When a (1 0 0)-oriented surface of AlHfNbO₆ (P4₂nm) (film 7.0 angstroms in thickness) is calculated with HSE06, the theoretical energy gap is 4.07 eV.